First-principles data

AcAlO3 [Pm-3m, No. 221], compare: mixture / PBEsol against the same mixture / formation energy with respect to competing phases (PBEsol): -130 meV per atom
LaIrSb [Pnma, No. 62], compare: mixture / PBEsol against the same mixture / formation energy with respect to competing phases (PBEsol): 6 meV per atom
LiAl(CO3)2 [R-3, No. 148], compare: mixture / PBEsol against the same mixture / formation energy with respect to competing phases (PBEsol): -60 meV per atom
TiNb5B6S6 [P31m, No. 157], compare: mixture / PBEsol against the same mixture / formation energy with respect to competing phases (PBEsol): 25 meV per atom
PrNiH3 [Cmcm], compare: mixture / PBEsol against the same mixture / formation energy with respect to competing phases (PBEsol): 61 meV per atom
TiGeSe [P4/nmm, No. 129], compare: mixture / PBEsol against the same mixture / formation energy with respect to competing phases (PBEsol): -11 meV per atom
Re3As7 [Im-3m, No. 229], compare: mixture / PBEsol against the same mixture / formation energy with respect to competing phases (PBEsol): -42 meV per atom
CsBaInTe3 [Cmcm, No. 63], compare: mixture / PBEsol against the same mixture / formation energy with respect to competing phases (PBEsol): 35 meV per atom